Simulation summary

At the PBEsol ΔSCF on HSE06 geometries level, a Zr atom (bonded to 6 O at 1.98 to 2.79 Å; 2.3 Å from the defect's centre; 1.7 Å into the amorphous ZrO2 from the interface) at an O vacancy (charge +2; 1.8 Å into the amorphous ZrO2 from the interface) in a stack of amorphous ZrO2 on amorphous Al2O3 (remark: atoms' shifts narrowly missed their lab check; one small model of the interface; includes a wider rearrangement of the stack) shows a Zr 3d binding energy shift relative to the average inside the defect-free amorphous ZrO2 of 0.61 eV, a zirconium 3d chemical shift excluding final-state screening, referred to the average photoemission line inside the amorphous ZrO2 film without the defect of 0.52 eV and a final-state relaxation component of the zirconium 3d photoemission shift from the average line inside the amorphous ZrO2 before the defect is introduced of 0.09 eV.
According to HSE06 ΔSCF, a Zr atom (bonded to 1 H at 2.03 Å and 6 O at 2.07 to 2.50 Å; bonded to the added H; 1.4 Å into the orthorhombic Hf0.5Zr0.5O2 from the interface) at an O vacancy with added 2 H (charge +2; 0.7 Å into the amorphous SiO2 from the interface) in a stack of orthorhombic Hf0.5Zr0.5O2(100) on amorphous SiO2 (remark: atoms' shifts narrowly missed their lab check; one small model of the interface; the alloy is an ordered stand-in; includes a wider rearrangement of the stack) has a Zr 3d BE shift vs. the same atom without the defect of 0.47 eV.
According to PBEsol ΔSCF on r2SCAN geometries, a C-for-O substitution next to a Ga-for-Zr substitution (C(O)–Ga(Zr)) in m-O2Zr (charge +1, on the O site with 3 Zr at 2.05 to 2.16 Å, atom: Zr with 6 O at 2.05 to 2.28 Å and 1 C at 2.40 Å, 2.1 Å from the defect) (remark: such values missed their lab check, which had only other elements) has a binding-energy shift of the Zr 3d photoemission peak from its position in the defect-free material of -0.37 eV.
At the r2SCAN ΔSCF level, Ga on Al's site next to Zr on Al's site in wurtzite AlN (space group P63mc) (charge +1, atom: Zr with 5 N at 2.04 to 2.90 Å, part of the defect) (remark: such values missed their lab check, which had only other elements) shows a Zr 3d core-level shift with respect to Zr_Al in the +1 charge state of -0.05 eV, an initial-state contribution to the Zr 3d core-level shift relative to substitutional Zr on the Al site in charge state +1 of -0.04 eV and a final-state component of the Zr 3d CLS (vs. Zr_Al with q = +1) of -0.01 eV.
According to PBEsol ΔSCF on HSE06 geometries, a Zr atom (bonded to 1 H at 1.83 Å and 4 O at 1.97 to 2.18 Å; bonded to the added H; 1.1 Å into the amorphous SiO2 from the SiO2/ZrO2 interface nearest the channel's upper face) at interstitial H (charge -1; 2.7 Å into the amorphous SiO2 from the SiO2/ZrO2 interface nearest the channel's upper face) in a stack of ZrO2/SiO2 gate stack on Si(001) (remark: atoms' shifts narrowly missed their lab check; one small model of the interface; a final state kept from drawing electrons into an empty level; includes this model's interface dipole) has a Zr 3d binding energy shift relative to the average inside the defect-free amorphous ZrO2 of -0.17 eV, a zirconium 3d chemical shift excluding final-state screening, referred to the average photoemission line inside the amorphous ZrO2 film without the defect of -0.47 eV and a final-state relaxation component of the zirconium 3d photoemission shift from the average line inside the amorphous ZrO2 before the defect is introduced of 0.30 eV.